First-principles data

crystal, symmetry, case, method, result
full-Heusler ScPd2Sn, -, -, HSE03, density of states within about 0.2 eV of the Fermi level 0.381 states/eV per atom; mean Fermi velocity 6.302 10⁵ m/s
CrB, Cmcm, +0.75% shear strain between [001] and [010], r²SCAN, density of states within about 0.2 eV of the Fermi level 0.605 states/eV per atom; mean Fermi velocity 3.615 10⁵ m/s; energy relative to the unstrained cell 0.340 meV/atom; shear stress 1.787 GPa
Pt3Pd2, P-3m1, on the lattice of Pt3Au2, MS0, density of states within about 0.2 eV of the Fermi level 1.728 states/eV per atom
Cu2Pt, Fd-3m, -, LDA, density of states within about 0.2 eV of the Fermi level 0.327 states/eV per atom
GeSn6C, P3m1, "+2.4% biaxial strain in the (0001) plane, other dimensions held", HSE03, "density of states within about 0.2 eV of the Fermi level 0.224 states/eV per atom; energy relative to the unstrained cell 11.33 meV/atom; mean in-plane stress, positive in tension 2.478 GPa"
Pd2Cu2InSn, I4mm, "+1.6% biaxial strain in the (110) plane, other dimensions held", r²SCAN, "density of states within about 0.2 eV of the Fermi level 0.381 states/eV per atom; energy relative to the unstrained cell 6.932 meV/atom; mean in-plane stress, positive in tension 3.973 GPa"
Au5Sn, R32, +0.75% uniaxial strain along [0001], PBEsol, density of states within about 0.2 eV of the Fermi level 0.267 states/eV per atom
Zr3ON, R-3, -, r2SCAN+SOC, density of states within about 0.2 eV of the Fermi level 0.459 states/eV per atom